* ordered In<sub>0.5</sub>Ga<sub>0.5</sub>As<sub>0.25</sub>Sb<sub>0.75</sub> (space group P-4m2): PET-OMAD-S (machine-learned potential) bulk modulus 48 GPa